- 2×1-reconstructed Si(100) slab with both atoms of every dimer singly H-terminated, reacted hexafluoroacetylacetone (enol) (turned into C5H3F6O2 (with H from the slab, on Si)), coverage 0.85 per nm²: r2SCAN on r2SCAN+rVV10 geometries (remark: other products may be lower) change in the vacuum energy level from the adsorbate-free to the adsorbate-covered surface 0.76 eV
- (101)-oriented α-cristobalite SiO₂ with a single-silanol surface concentration of 4.9 × 10¹⁴ cm⁻², intact adsorbed hexafluoroacetylacetone (enol), coverage 0.61 per nm²: r2SCAN on r2SCAN+rVV10 geometries change in the vacuum energy level from the adsorbate-free to the adsorbate-covered surface -0.40 eV
- hydroxylated alpha-phase Al₂O₃ (0001) with 15.3 × 10¹⁴ bridging OH groups per cm², intact adsorbed GeF4, coverage 0.73 per nm²: r2SCAN on r2SCAN+rVV10 geometries change in the vacuum energy level from the adsorbate-free to the adsorbate-covered surface 1.12 eV
- fluorinated monoclinic HfO2(-111), with 18.3 F per nm², reacted InMe3 (split into C2H6In (on F) and CH3 (on Hf)), coverage 0.76 per nm²: r2SCAN on r2SCAN+rVV10 geometries (remark: the surface is metastable, as it has a lower form; other products may be lower) change in the vacuum energy level from the adsorbate-free to the adsorbate-covered surface -1.39 eV
- β-Si₃N₄ (0001) with surface densities of 6.0 nm⁻² for NH₂ and 6.0 nm⁻² for NH, adsorbed product of the step Hf-N-H* + AlCl3 → Hf-N-AlCl2* + HCl (earlier: HfCl4 binds at N-H and loses Cl as HCl, then NH3 replaces the grafted group's Cl with NH2, releasing HCl (three times)), coverage 0.67 per nm²: r2SCAN on r2SCAN+rVV10 geometries (remark: the product may have lower forms) change in the vacuum energy level from the adsorbate-free to the adsorbate-covered surface 1.53 eV
- bare a-InGaZnO₄ surface, reacted XeF2 (split into Xe (on Zn) and 2 × F (on Ga)), coverage 0.86 per nm²: r2SCAN on r2SCAN+rVV10 geometries (remark: one small patch, and a learned potential made the glass; other products may be lower) change in the vacuum energy level from the adsorbate-free to the adsorbate-covered surface -0.02 eV